Within r²SCAN+rVV10, an inhibitor layer of isopropanol (bound by iPrOH + OH* → C3H7O* + H2O) on methylated a-SiO2 (SiOCH model) with 2.8 Si-CH3 and 1.4 OH per nm² (1.45 nm² cell) (remark: this method missed its lab check on layers' densities and losses; another form might fill its gaps; one patch of a glass that a learned potential made; the slab may have a lower form; this layer may not form) is found to have a ΔE_rxn per added molecule, 0 → 0.7 nm⁻² of -0.27 eV and a ΔE_rxn per added molecule, 0.7 → 1.4 nm⁻² of 0.99 eV.
Within rev-vdW-DF2//r²SCAN+rVV10, an inhibitor layer of butylamine (bound by BuNH2 → C4H10N* + ½ H2) on clean Cu(111) surface (1.48 nm² cell) (remark: r2SCAN+rVV10 missed its lab check on layers' densities and losses) is found to have a ΔE_rxn per added molecule, 4 → 4.7 nm⁻² of 0.02 eV and a ΔE_rxn per added molecule, 4.7 → 5.4 nm⁻² of 0.10 eV.
Within rev-vdW-DF2//r²SCAN+rVV10, an inhibitor layer of diethyl sulfide (bound by Et2S → Et2S*) on amorphous HfO2 film surface with an areal OH density of 6.7/nm² (1.19 nm² cell) (remark: r2SCAN+rVV10 missed its lab check on layers' densities and losses; one patch of a glass that a learned potential made; this layer may not form) is found to have a ΔE_rxn per added molecule, 0 → 0.8 nm⁻² of -1.03 eV, a ΔE_rxn per added molecule, 0.8 → 1.7 nm⁻² of -0.58 eV and a ΔE_rxn per added molecule, 1.7 → 2.5 nm⁻² of -0.67 eV.
Within r²SCAN+rVV10 on rev-vdW-DF2 geometries, an ordered monolayer of the amine C18H39N (R-NH2 → RNH2*, R = octadecyl) on uncoated TiN(100) substrate (remark: not checked against measurements; a small difference, which magnifies errors) is found to have a reaction energy per additional molecule as coverage goes from 3.20 to 3.74 nm⁻² (negative if favourable) of -2.2 eV and a reaction energy per additional molecule as coverage goes from 3.74 to 4.48 nm⁻² (negative if favourable) of -2.1 eV.
Within r²SCAN+rVV10 on rev-vdW-DF2 geometries, an ordered monolayer of the thiol C6H5F9S (R-SH → RS* + H*, R = 1H,1H,2H,2H-perfluorohexyl, H* on a surface anion) on Al2O3(0001) (α phase, clean surface) (remark: not checked against measurements; a small difference, which magnifies errors) is found to have a reaction energy per additional molecule as coverage goes from 2.04 to 2.56 nm⁻² (negative if favourable) of -2.4 eV and a reaction energy per additional molecule as coverage goes from 2.56 to 3.41 nm⁻² (negative if favourable) of -1.3 eV.
Within BEEF-vdW on rev-vdW-DF2 geometries, an ordered monolayer of the carboxylic acid C11H5F17O2 (R-COOH → RCOO* + ½ H2, R = 1H,1H,2H,2H-perfluorodecyl) on bare W(110) surface (remark: not checked against measurements; a small difference, which magnifies errors; at one density or more, a carboxylate has bent over, and binds through its carbon too) is found to have a reaction energy per additional molecule as coverage goes from 2.83 to 3.54 nm⁻² (negative if favourable) of -1.8 eV.